compound & symmetry & case & functional & result \\
\hline
V$_{2}$TiO$_{4}$ & P6$_{3}$mc, hexagonal & - & r2SCAN+U & bulk modulus 151 GPa \\
Cu3CdAs4 & I-42m & (301) surface & r2SCAN+rVV10 & work function 4.57 eV \\
Fe$_{2}$Nb & Fd-3m, cubic & double counting: fixed, bands: pbesol, kelvin: 300 & PBEsol+DMFT at 300 K with a fixed double counting, paramagnetic & paramagnet's gap by DMFT 0.0 eV; mass enhancement by DMFT 2.22; electronic heat capacity coefficient γ by DMFT, per formula unit 29.6 mJ/(mol K²); paramagnet's largest lasting local moment along one axis by DMFT 0.58 μB; largest instantaneous local moment along one axis by DMFT 1.99 μB \\
SrK$_{2}$Te$_{2}$ & P-3m1, trigonal & - & r2SCAN+rVV10 & formation energy -1.46 eV per atom \\
Re(NH$_{3}$)$_{2}$O(OH)$_{2}$·2H$_{2}$O & C2, monoclinic & - & HSE06+D3 & formation energy -0.83 eV per atom \\
NiTi$_{5}$Sb$_{3}$ & P6$_{3}$/mcm, hexagonal & - & r²SCAN & bulk modulus 129 GPa \\
Na2BaSiO4 & P21/m & - & HSE & calculated least direct gap 5.43 eV \\
LaB$_{2}$ & P6/mmm, hexagonal & - & r²SCAN & volume 13.8 Å³ per atom \\
TcCoO$_{3}$ & R-3, rhombohedral & double counting: following, kelvin: 600 & r2SCAN+DMFT at 600 K & magnetic ions' share of the states at the poorer edge of the gap by DMFT, taken as 0 if there is no gap or a wide band sets it 59 % \\
RuP$_{3}$ & C2/c, monoclinic & - & r2SCAN+rVV10 & density 5.29 g/cm³; cohesive energy 4.88 eV/atom \\
Pb2TiReO6 & C2/m & (11-2) surface & r²SCAN & surface energy 0.95 J/m² \\
MgPdTe & F-43m & - & r²SCAN & net magnetic moment 0.00 μB per atom \\
BaKLaO9ReTi2 & Cm, #8 & - & r2SCAN+U & formation energy -2.98 eV per atom \\
TiInO$_{3}$ & P-3, trigonal & - & r2SCAN+U & formation energy -2.58 eV per atom \\
Mo$_{2}$OBr$_{2}$ & C2/m, monoclinic & - & r2SCAN+U+rVV10 & net magnetic moment 0.00 μB per atom \\
Rh$_{5}$CoMg$_{2}$B$_{2}$ & P4/mbm, tetragonal & - & the RPA on formation and cohesion (on r2SCAN's orbitals) & cohesive energy by the RPA 5.08 eV per atom \\